Calculated properties

Crystal & System & Theory & Remark & EB(O 1s) (adsorbate-free surface E_vac = 0, calibrated to one experimental line) [eV] & O 1s binding energy shift relative to the substrate peak [eV] \\
\hline
hydroxylated α-cristobalite SiO2(101) (single silanols, 4.9 OH/nm²) & surface O atom (bonded to H and Si, and to Al of the adsorbate; 0.1 Å below the adsorbate-free surface's top heavy atom) beside the adsorbed product of the step O-AlEt2* + O3 → O-AlEt(OOOEt)* (earlier: AlEt3 monomer binds at O-H and loses Et as C2H6), at a coverage of 0.61/nm² & HSE06 ΔSCF on r²SCAN+rVV10 geometries & its lab check passed, but had no case like this; the product may have lower forms & 539.92 & 1.97 \\